1. Ta2Ru2VN5 (space group #187): LDA density of states within about 0.2 eV of the Fermi level 0.633 states/eV per atom